Q: What does SCAN give for trigonal Al₂InAs₃ (11-20) in P3m1 (8.3 Å film) (remark: doubtful: it includes the strain energy of another functional's geometry)?
A: The surface formation energy is 0.71 J m⁻².

Task: estimate the PBE result for a substitutional In impurity at the Si site (In_Si) (site 1 of 2) in orthorhombic NiTiSi₂ in Pmm2 (1 in 16).
Answer: substitution energy E_sub 1.11 eV

Q: What does PBEsol give for a neutral O vacancy (site 7 of 8) in Mg2GaAl3O8 in P1 (28-atom cell, from the pure elements) (remark: doubtful: it relaxed to a cell whose proportions differ from the given one's by over 8%)?
A: The formation enthalpy is 4.21 eV.

Experimentally, LiNO3 (R-3c) has a formation enthalpy of -483.1 kJ/mol, or -1.001 eV/atom (298 K).
Q: What does MACE-MPA-0 (machine-learned potential) give for LiNO3 in R-3c?
A: The formation energy per atom is -1.14 eV per atom.